Relaxed structures from a DFT study of Cl at the Σ5 (210)[001] symmetric tilt grain boundary in fcc Au

They can include metastable forms and reference structures, such as a clean host or a free molecule. Learned potentials proposed many of the starting structures, and made any amorphous part.

A periodic cell (Au116), relaxed in r2SCAN with the first 14 atoms held:
116
Lattice="8.249 0 0 0 9.2226 0 0 0 27.4484" pbc="T T T"
Au 1.565 3.724 0.496
Au 4.618 3.721 0.494
Au 3.091 1.327 0.609
Au 7.217 8.387 0.556
Au 7.221 1.814 1.338
Au 5.208 6.375 1.347
Au 0.982 6.38 1.353
Au 0.982 1.768 26.095
Au 5.208 1.764 26.102
Au 7.221 6.426 26.11
Au 3.091 5.938 26.84
Au 7.217 3.776 26.893
Au 1.565 8.335 26.952
Au 4.618 8.333 26.954
Au 1.119 0.026 2.176
Au 5.071 0.033 2.173
Au 7.222 4.546 2.2
Au 3.096 4.759 2.494
Au 1.067 2.757 3.09
Au 5.132 2.759 3.097
Au 3.098 7.468 3.132
Au 7.226 7.358 3.177
Au 7.225 0.9 4.029
Au 3.102 0.977 3.973
Au 0.989 5.529 4.148
Au 5.219 5.529 4.134
Au 7.23 3.659 4.997
Au 1.05 8.303 4.974
Au 5.159 8.297 4.962
Au 3.107 3.665 5.06
Au 1.044 1.84 5.846
Au 5.171 1.836 5.853
Au 3.113 6.438 5.921
Au 7.228 6.446 5.957
Au 3.118 9.213 6.77
Au 7.227 9.213 6.776
Au 1.047 4.592 6.881
Au 5.179 4.596 6.875
Au 7.227 2.762 7.735
Au 1.059 7.343 7.738
Au 3.128 2.758 7.752
Au 5.169 7.349 7.757
Au 1.053 0.924 8.564
Au 5.18 0.933 8.594
Au 3.136 5.481 8.732
Au 7.226 5.477 8.736
Au 3.107 8.285 9.503
Au 7.251 8.284 9.498
Au 1.057 3.662 9.612
Au 5.186 3.635 9.71
Au 3.148 1.857 10.459
Au 7.224 1.861 10.456
Au 1.06 6.358 10.468
Au 5.186 6.322 10.567
Au 5.177 9.123 11.242
Au 1.059 9.191 11.312
Au 3.275 4.48 11.629
Au 7.095 4.479 11.652
Au 3.044 7.32 12.2
Au 7.327 7.323 12.19
Au 1.074 2.701 12.279
Au 3.217 0.753 13.002
Au 7.137 0.751 12.988
Au 1.076 5.398 13.216
Au 5.172 8.133 14.098
Au 3.781 5.707 14.224
Au 6.62 5.76 14.256
Au 2.802 3.168 14.532
Au 7.545 3.195 14.456
Au 1.042 0.913 14.599
Au 5.185 1.794 14.558
Au 1.018 7.402 15.09
Au 1.032 4.703 16.046
Au 3.256 9.178 15.953
Au 7.076 9.18 15.956
Au 5.198 4.262 16.059
Au 7.18 6.447 16.905
Au 3.158 6.451 16.861
Au 1.051 1.965 17.07
Au 5.162 1.76 17.257
Au 5.164 8.219 17.807
Au 1.048 8.33 17.759
Au 3.1 3.706 17.856
Au 7.244 3.69 17.891
Au 5.163 5.505 18.743
Au 3.046 0.88 18.821
Au 7.289 0.875 18.805
Au 1.046 5.558 18.78
Au 3.103 7.345 19.636
Au 7.228 7.351 19.655
Au 1.053 2.808 19.764
Au 5.149 2.801 19.815
Au 1.035 9.18 20.601
Au 5.168 9.212 20.582
Au 3.102 4.634 20.659
Au 7.223 4.633 20.658
Au 7.232 1.852 21.524
Au 5.163 6.451 21.535
Au 3.09 1.839 21.575
Au 1.037 6.445 21.558
Au 3.107 8.261 22.371
Au 7.216 8.26 22.43
Au 1.048 3.711 22.5
Au 5.147 3.717 22.514
Au 0.977 0.913 23.317
Au 5.218 0.92 23.318
Au 7.222 5.529 23.41
Au 3.097 5.598 23.468
Au 7.22 2.755 24.283
Au 3.095 2.861 24.345
Au 1.061 7.37 24.342
Au 5.131 7.37 24.337
Au 3.095 0.138 24.947
Au 7.22 9.154 25.246
Au 1.117 4.65 25.273
Au 5.071 4.653 25.276

A slab (Au116Cl), relaxed in r2SCAN with the first 14 atoms held:
117
Lattice="8.249 0 0 0 9.2226 0 0 0 39.73" pbc="T T F"
Au 5.315 1.647 18.042
Au 1.077 1.665 17.986
Au 7.352 6.333 17.99
Au 7.306 3.704 18.808
Au 3.163 5.833 18.756
Au 1.633 8.233 18.85
Au 4.664 8.226 18.871
Au 1.645 3.607 19.847
Au 4.696 3.619 19.857
Au 7.263 8.276 19.896
Au 3.159 1.224 19.983
Au 7.235 1.705 20.655
Au 1.012 6.257 20.672
Au 5.258 6.273 20.717
Cl 8.044 2.008 4.854
Au 1.288 0.691 6.278
Au 7.332 2.822 7.078
Au 3.152 2.629 7.185
Au 1.162 7.259 7.162
Au 5.197 4.369 7.915
Au 1.192 4.57 7.871
Au 3.259 9.029 7.865
Au 7.366 9.013 7.932
Au 5.316 1.571 8.626
Au 7.22 6.229 8.574
Au 3.318 6.277 8.643
Au 1.105 1.758 8.915
Au 5.274 8.105 9.56
Au 7.305 3.596 9.727
Au 3.179 3.626 9.814
Au 1.164 8.185 9.811
Au 3.264 0.828 10.636
Au 7.27 0.828 10.648
Au 5.277 5.46 10.631
Au 1.111 5.467 10.676
Au 3.23 7.268 11.512
Au 7.299 7.278 11.523
Au 1.135 2.681 11.605
Au 5.244 2.681 11.572
Au 3.207 4.529 12.528
Au 7.303 4.517 12.484
Au 1.13 9.128 12.468
Au 5.269 9.109 12.454
Au 3.2 1.749 13.432
Au 7.306 1.766 13.394
Au 1.129 6.361 13.437
Au 5.262 6.356 13.429
Au 3.204 8.172 14.26
Au 7.316 8.169 14.328
Au 1.138 3.613 14.361
Au 5.254 3.609 14.385
Au 1.075 0.827 15.182
Au 5.307 0.824 15.212
Au 7.313 5.42 15.272
Au 3.201 5.485 15.327
Au 7.312 2.661 16.182
Au 3.211 2.758 16.225
Au 1.172 7.265 16.22
Au 5.228 7.272 16.243
Au 3.182 0.042 16.845
Au 7.318 9.06 17.134
Au 1.222 4.53 17.156
Au 5.161 4.567 17.188
Au 1.155 9.145 21.529
Au 7.26 4.434 21.581
Au 5.121 9.131 21.56
Au 3.146 4.647 21.865
Au 1.096 2.649 22.455
Au 5.173 2.648 22.479
Au 7.274 7.254 22.538
Au 3.124 7.361 22.501
Au 3.132 0.878 23.34
Au 7.27 0.812 23.38
Au 1.028 5.43 23.504
Au 5.259 5.435 23.521
Au 1.082 8.21 24.349
Au 5.199 8.206 24.349
Au 3.141 3.568 24.448
Au 7.269 3.558 24.383
Au 1.092 1.739 25.25
Au 5.197 1.739 25.253
Au 3.144 6.35 25.293
Au 7.274 6.356 25.351
Au 7.269 9.14 26.139
Au 3.147 9.129 26.173
Au 1.073 4.504 26.264
Au 5.226 4.503 26.269
Au 7.276 2.669 27.133
Au 1.111 7.276 27.128
Au 5.189 7.277 27.129
Au 3.15 2.677 27.175
Au 1.091 0.857 28.01
Au 5.214 0.854 28.007
Au 3.154 5.379 28.099
Au 7.276 5.373 28.158
Au 7.277 8.176 28.876
Au 3.151 8.188 28.994
Au 1.105 3.595 29.093
Au 5.204 3.593 29.096
Au 1.105 6.338 29.845
Au 5.198 6.337 29.846
Au 3.153 1.803 29.897
Au 7.279 1.823 29.874
Au 1.031 9.101 30.624
Au 5.275 9.102 30.621
Au 7.279 4.47 31.241
Au 1.802 4.401 31.822
Au 4.51 4.404 31.835
Au 3.155 6.897 31.916
Au 0.415 2.139 32.385
Au 5.892 2.138 32.383
Au 0.398 6.673 32.548
Au 5.914 6.674 32.546
Au 3.154 2.139 32.718
Au 7.279 9.024 32.833
Au 1.793 9.006 33.26
Au 4.513 9.006 33.257

A slab (Au116Cl), relaxed in r2SCAN with the first 14 atoms held:
117
Lattice="8.249 0 0 0 9.2226 0 0 0 39.73" pbc="T T F"
Au 5.315 1.647 18.042
Au 1.077 1.665 17.986
Au 7.352 6.333 17.99
Au 7.306 3.704 18.808
Au 3.163 5.833 18.756
Au 1.633 8.233 18.85
Au 4.664 8.226 18.871
Au 1.645 3.607 19.847
Au 4.696 3.619 19.857
Au 7.263 8.276 19.896
Au 3.159 1.224 19.983
Au 7.235 1.705 20.655
Au 1.012 6.257 20.672
Au 5.258 6.273 20.717
Au 1.139 0.773 6.46
Au 3.119 2.591 7.166
Au 7.411 2.594 7.181
Au 1.138 7.25 7.164
Au 1.143 4.524 7.822
Au 3.289 8.942 7.821
Au 7.238 8.941 7.817
Au 5.265 4.257 7.872
Au 5.262 1.524 8.637
Au 3.328 6.204 8.559
Au 7.2 6.201 8.555
Au 1.144 1.767 9.037
Au 5.266 8.058 9.571
Au 3.208 3.623 9.798
Au 7.322 3.624 9.81
Au 1.137 8.192 9.795
Au 3.272 0.799 10.638
Au 7.253 0.802 10.632
Au 5.264 5.436 10.611
Au 1.139 5.467 10.643
Au 3.222 7.247 11.498
Au 7.303 7.253 11.511
Au 5.255 2.659 11.572
Au 1.147 2.695 11.654
Au 5.264 9.089 12.445
Au 3.218 4.525 12.526
Au 7.305 4.532 12.525
Au 1.129 9.123 12.46
Au 3.209 1.739 13.439
Au 7.307 1.757 13.4
Au 5.26 6.35 13.431
Au 1.133 6.358 13.425
Au 3.201 8.165 14.255
Au 7.315 8.165 14.312
Au 1.145 3.613 14.372
Au 5.253 3.599 14.383
Au 1.075 0.822 15.18
Au 5.311 0.812 15.209
Au 7.314 5.42 15.285
Au 3.201 5.484 15.33
Au 7.309 2.656 16.187
Au 3.213 2.754 16.228
Au 1.169 7.264 16.216
Au 5.228 7.27 16.244
Au 3.182 0.039 16.842
Au 7.32 9.057 17.132
Au 1.223 4.527 17.155
Au 5.16 4.563 17.186
Au 1.154 9.145 21.531
Au 7.26 4.432 21.582
Au 5.119 9.131 21.561
Au 3.145 4.638 21.869
Au 1.095 2.645 22.457
Au 5.171 2.644 22.481
Au 7.272 7.254 22.534
Au 3.122 7.357 22.492
Au 3.132 0.875 23.345
Au 7.268 0.81 23.381
Au 1.026 5.425 23.5
Au 5.258 5.43 23.518
Au 1.084 8.209 24.349
Au 5.194 8.205 24.348
Au 7.268 3.551 24.384
Au 3.139 3.558 24.457
Au 1.088 1.732 25.262
Au 5.197 1.732 25.266
Au 3.141 6.348 25.282
Au 7.272 6.356 25.335
Au 7.267 9.139 26.146
Au 3.145 9.133 26.177
Au 1.074 4.5 26.259
Au 5.22 4.498 26.263
Au 7.274 2.658 27.128
Au 1.099 7.28 27.113
Au 5.196 7.282 27.114
Au 3.149 2.662 27.185
Au 1.086 0.832 28.049
Au 5.215 0.83 28.047
Au 3.151 5.373 28.092
Au 7.274 5.383 28.122
Au 7.276 8.215 28.933
Au 3.15 8.181 28.964
Au 1.091 3.597 29.088
Au 5.212 3.596 29.089
Au 1.066 6.355 29.805
Au 5.232 6.355 29.807
Au 3.151 1.815 29.886
Au 7.277 1.783 29.85
Au 1.132 9.108 30.725
Au 5.172 9.113 30.723
Au 7.275 4.51 31.2
Au 1.803 4.479 31.814
Au 4.5 4.483 31.825
Au 3.151 7.014 31.754
Au 0.419 2.209 32.311
Au 5.883 2.208 32.31
Au 0.395 6.727 32.507
Au 5.909 6.727 32.506
Au 3.152 2.189 32.641
Au 7.277 9.091 32.741
Au 1.723 9.064 33.378
Au 4.58 9.064 33.376
Cl 3.152 8.899 35.392

A slab (Au116Cl), relaxed in r2SCAN with the first 14 atoms held:
117
Lattice="8.249 0 0 0 9.2226 0 0 0 39.73" pbc="T T F"
Au 5.315 1.647 18.042
Au 1.077 1.665 17.986
Au 7.352 6.333 17.99
Au 7.306 3.704 18.808
Au 3.163 5.833 18.756
Au 1.633 8.233 18.85
Au 4.664 8.226 18.871
Au 1.645 3.607 19.847
Au 4.696 3.619 19.857
Au 7.263 8.276 19.896
Au 3.159 1.224 19.983
Au 7.235 1.705 20.655
Au 1.012 6.257 20.672
Au 5.258 6.273 20.717
Cl 1.141 8.321 4.723
Au 1.139 0.944 6.346
Au 1.139 7.253 7.022
Au 3.141 2.701 7.177
Au 7.392 2.7 7.194
Au 1.144 4.575 7.844
Au 5.268 4.367 7.907
Au 3.229 9.041 7.913
Au 7.3 9.043 7.912
Au 3.281 6.269 8.602
Au 7.251 6.267 8.6
Au 5.261 1.599 8.652
Au 1.148 1.768 8.954
Au 5.266 8.095 9.567
Au 1.138 8.111 9.711
Au 3.216 3.642 9.819
Au 7.318 3.643 9.832
Au 3.252 0.818 10.646
Au 7.277 0.819 10.639
Au 5.266 5.473 10.623
Au 1.142 5.438 10.688
Au 3.216 7.266 11.507
Au 7.312 7.27 11.521
Au 1.151 2.668 11.616
Au 5.256 2.666 11.587
Au 1.134 9.101 12.417
Au 5.265 9.099 12.442
Au 3.223 4.527 12.539
Au 7.302 4.533 12.538
Au 3.204 1.74 13.438
Au 7.318 1.754 13.396
Au 1.133 6.361 13.434
Au 5.262 6.359 13.435
Au 3.203 8.172 14.261
Au 7.317 8.17 14.316
Au 1.146 3.606 14.363
Au 5.255 3.602 14.388
Au 1.081 0.816 15.168
Au 5.312 0.815 15.21
Au 7.317 5.419 15.291
Au 3.199 5.487 15.336
Au 7.314 2.652 16.184
Au 3.212 2.757 16.226
Au 1.17 7.268 16.214
Au 5.227 7.272 16.244
Au 3.182 0.046 16.846
Au 7.322 9.059 17.133
Au 1.221 4.526 17.155
Au 5.161 4.564 17.186
Au 1.153 9.15 21.529
Au 7.26 4.436 21.583
Au 5.12 9.135 21.558
Au 3.145 4.65 21.864
Au 1.095 2.654 22.457
Au 5.172 2.652 22.479
Au 7.273 7.259 22.537
Au 3.122 7.366 22.498
Au 3.131 0.884 23.34
Au 7.268 0.819 23.38
Au 1.027 5.437 23.504
Au 5.256 5.442 23.521
Au 1.081 8.218 24.348
Au 5.195 8.216 24.347
Au 3.138 3.576 24.448
Au 7.267 3.566 24.385
Au 1.089 1.748 25.252
Au 5.194 1.75 25.254
Au 3.141 6.361 25.291
Au 7.272 6.367 25.349
Au 7.266 9.152 26.138
Au 3.143 9.142 26.174
Au 1.07 4.516 26.265
Au 5.222 4.516 26.268
Au 7.273 2.683 27.135
Au 1.108 7.29 27.127
Au 5.185 7.292 27.127
Au 3.148 2.691 27.176
Au 1.089 0.872 28.012
Au 5.21 0.87 28.008
Au 3.15 5.395 28.098
Au 7.273 5.389 28.157
Au 7.274 8.194 28.875
Au 3.147 8.206 28.996
Au 1.101 3.612 29.093
Au 5.201 3.61 29.095
Au 1.103 6.356 29.844
Au 5.193 6.355 29.845
Au 3.15 1.822 29.9
Au 7.276 1.841 29.876
Au 1.025 9.118 30.626
Au 5.271 9.12 30.622
Au 7.272 4.489 31.241
Au 1.793 4.42 31.823
Au 4.502 4.423 31.832
Au 3.148 6.916 31.919
Au 0.407 2.159 32.39
Au 5.885 2.158 32.383
Au 0.39 6.693 32.545
Au 5.906 6.692 32.545
Au 3.146 2.159 32.719
Au 7.271 9.043 32.833
Au 1.786 9.026 33.261
Au 4.506 9.025 33.258

A slab (Au115Cl), relaxed in r2SCAN with the first 14 atoms held:
116
Lattice="8.249 0 0 0 9.2226 0 0 0 39.73" pbc="T T F"
Au 5.315 1.647 18.042
Au 1.077 1.665 17.986
Au 7.352 6.333 17.99
Au 7.306 3.704 18.808
Au 3.163 5.833 18.756
Au 1.633 8.233 18.85
Au 4.664 8.226 18.871
Au 1.645 3.607 19.847
Au 4.696 3.619 19.857
Au 7.263 8.276 19.896
Au 3.159 1.224 19.983
Au 7.235 1.705 20.655
Au 1.012 6.257 20.672
Au 5.258 6.273 20.717
Au 1.136 0.781 6.461
Au 3.115 2.6 7.166
Au 7.408 2.602 7.181
Au 1.134 7.258 7.164
Au 1.14 4.532 7.822
Au 7.234 8.949 7.815
Au 3.286 8.95 7.823
Au 5.262 4.265 7.87
Au 5.258 1.532 8.636
Au 3.325 6.211 8.558
Au 7.197 6.209 8.553
Au 1.142 1.775 9.037
Au 5.263 8.065 9.571
Au 3.206 3.63 9.798
Au 7.319 3.632 9.811
Au 1.135 8.199 9.795
Au 3.27 0.806 10.638
Au 7.251 0.808 10.631
Au 5.262 5.443 10.609
Au 1.137 5.473 10.643
Au 3.22 7.253 11.498
Au 7.301 7.26 11.51
Au 5.253 2.665 11.571
Au 1.145 2.701 11.654
Au 5.262 9.095 12.445
Au 3.216 4.53 12.526
Au 7.303 4.538 12.526
Au 1.127 9.128 12.459
Au 3.208 1.744 13.439
Au 7.306 1.762 13.4
Au 1.13 6.363 13.425
Au 5.26 6.355 13.43
Au 3.2 8.169 14.255
Au 7.314 8.169 14.313
Au 1.145 3.615 14.372
Au 5.252 3.602 14.382
Au 1.074 0.824 15.181
Au 5.31 0.815 15.209
Au 7.312 5.423 15.285
Au 3.201 5.487 15.328
Au 7.308 2.658 16.188
Au 3.213 2.756 16.229
Au 1.168 7.266 16.216
Au 5.226 7.272 16.244
Au 3.181 0.04 16.842
Au 7.319 9.057 17.134
Au 1.223 4.528 17.154
Au 5.161 4.564 17.186
Au 1.154 9.152 21.529
Au 7.261 4.432 21.587
Au 5.12 9.134 21.556
Au 3.147 4.634 21.873
Au 5.175 2.648 22.482
Au 1.094 2.651 22.461
Au 7.275 7.258 22.532
Au 3.12 7.36 22.482
Au 3.135 0.883 23.343
Au 7.266 0.819 23.381
Au 1.03 5.425 23.502
Au 5.261 5.432 23.516
Au 1.085 8.221 24.337
Au 5.193 8.215 24.335
Au 7.272 3.558 24.398
Au 3.141 3.559 24.475
Au 1.092 1.744 25.264
Au 5.196 1.746 25.273
Au 3.148 6.354 25.265
Au 7.278 6.364 25.326
Au 7.26 9.16 26.141
Au 3.155 9.16 26.165
Au 1.085 4.503 26.27
Au 5.218 4.502 26.264
Au 7.267 2.658 27.134
Au 1.114 7.296 27.079
Au 5.201 7.304 27.087
Au 3.164 2.671 27.251
Au 1.121 0.858 28.033
Au 5.18 0.853 28.106
Au 3.169 5.384 28.084
Au 7.271 5.397 28.107
Au 3.176 8.215 28.92
Au 7.268 8.219 28.884
Au 1.074 3.604 29.094
Au 5.254 3.621 29.115
Au 7.278 1.698 29.809
Au 1.084 6.372 29.756
Au 5.231 6.406 29.787
Au 3.169 1.954 30.064
Au 1.185 9.098 30.651
Au 4.999 9.111 30.9
Au 7.309 4.609 31.158
Au 3.167 7.083 31.742
Au 1.841 4.539 31.787
Au 4.526 4.561 31.832
Au 5.883 2.254 32.14
Au 0.462 2.257 32.164
Au 5.908 6.848 32.444
Au 0.404 6.796 32.461
Au 7.279 9.169 32.549
Au 3.201 2.307 32.81
Au 1.751 9.046 33.325
Cl 3.254 0.87 34.898

A slab (Au115Cl), relaxed in r2SCAN with the first 14 atoms held:
116
Lattice="8.249 0 0 0 9.2226 0 0 0 39.73" pbc="T T F"
Au 5.315 1.647 18.042
Au 1.077 1.665 17.986
Au 7.352 6.333 17.99
Au 7.306 3.704 18.808
Au 3.163 5.833 18.756
Au 1.633 8.233 18.85
Au 4.664 8.226 18.871
Au 1.645 3.607 19.847
Au 4.696 3.619 19.857
Au 7.263 8.276 19.896
Au 3.159 1.224 19.983
Au 7.235 1.705 20.655
Au 1.012 6.257 20.672
Au 5.258 6.273 20.717
Cl 1.141 2.406 5.459
Au 3.059 2.613 7.086
Au 7.479 2.617 7.094
Au 1.143 7.219 7.273
Au 5.266 4.197 7.875
Au 3.107 9.018 7.933
Au 7.429 9.018 7.927
Au 1.145 4.568 8.023
Au 5.267 1.48 8.379
Au 3.428 6.217 8.512
Au 7.104 6.216 8.499
Au 1.146 1.673 8.965
Au 5.27 8.105 9.546
Au 3.205 3.594 9.759
Au 7.331 3.593 9.766
Au 1.141 8.171 9.86
Au 3.32 0.845 10.626
Au 7.212 0.846 10.619
Au 5.271 5.455 10.602
Au 1.143 5.471 10.719
Au 3.243 7.273 11.516
Au 7.292 7.279 11.535
Au 1.149 2.691 11.62
Au 5.261 2.703 11.573
Au 5.268 9.114 12.445
Au 3.229 4.525 12.506
Au 7.3 4.532 12.503
Au 1.132 9.14 12.468
Au 3.207 1.755 13.42
Au 7.314 1.77 13.389
Au 1.135 6.372 13.439
Au 5.264 6.36 13.427
Au 3.212 8.182 14.268
Au 7.31 8.183 14.329
Au 1.146 3.623 14.364
Au 5.256 3.615 14.397
Au 1.08 0.835 15.18
Au 5.309 0.834 15.207
Au 7.317 5.428 15.279
Au 3.201 5.49 15.321
Au 7.316 2.663 16.183
Au 3.21 2.762 16.223
Au 1.171 7.275 16.211
Au 5.226 7.276 16.244
Au 3.184 0.051 16.849
Au 7.317 9.061 17.138
Au 1.223 4.536 17.154
Au 5.159 4.571 17.19
Au 1.155 9.146 21.529
Au 7.261 4.435 21.582
Au 5.121 9.132 21.559
Au 3.146 4.648 21.864
Au 5.173 2.65 22.479
Au 1.095 2.651 22.456
Au 7.274 7.255 22.537
Au 3.123 7.363 22.5
Au 3.132 0.88 23.339
Au 7.269 0.814 23.378
Au 1.028 5.432 23.505
Au 5.258 5.438 23.52
Au 1.082 8.212 24.348
Au 5.197 8.209 24.348
Au 3.14 3.57 24.447
Au 7.268 3.56 24.384
Au 1.091 1.741 25.25
Au 5.195 1.742 25.254
Au 3.142 6.353 25.292
Au 7.273 6.358 25.35
Au 7.267 9.143 26.136
Au 3.146 9.132 26.173
Au 1.071 4.507 26.264
Au 5.224 4.506 26.268
Au 7.274 2.673 27.133
Au 1.109 7.279 27.127
Au 5.186 7.281 27.127
Au 3.148 2.681 27.174
Au 1.089 0.86 28.008
Au 5.212 0.858 28.007
Au 3.152 5.382 28.099
Au 7.274 5.377 28.158
Au 7.275 8.181 28.873
Au 3.149 8.192 28.993
Au 1.103 3.6 29.092
Au 5.202 3.597 29.094
Au 1.104 6.342 29.845
Au 5.195 6.341 29.845
Au 3.151 1.808 29.896
Au 7.277 1.829 29.873
Au 1.027 9.105 30.62
Au 5.272 9.107 30.62
Au 7.278 4.473 31.24
Au 1.8 4.403 31.821
Au 4.51 4.407 31.834
Au 3.155 6.9 31.917
Au 0.414 2.143 32.386
Au 5.892 2.142 32.385
Au 0.397 6.675 32.548
Au 5.913 6.676 32.544
Au 3.153 2.142 32.716
Au 7.278 9.027 32.83
Au 1.792 9.009 33.255
Au 4.513 9.008 33.256
